Simulation summary

Task: estimate the DFT-PBEsol result for the band of the Hf-O stretch of O bonded to Hf and Zn (mixed with the motion of the slab's own bonds; one mode per cell) at the reacting site after the step Zn-O-H* + Hf(NMe2)4 → Zn-O-Hf(NMe2)3* + HNMe2 (earlier: ZnMe2 binds at O-H and loses Me as CH4, then H2O replaces the grafted group's Me with OH, releasing CH4) on α-cristobalite SiO2(101) surface with 4.9 single silanol groups per nm² (1.6 nm² cell) (remark: not checked against measurements; the product may have lower forms; less sure, as it couples to atoms that were held; rough, from few k-points).
Answer: integrated IR absorption intensity per cell, summed over both in-plane polarisations 330 km/mol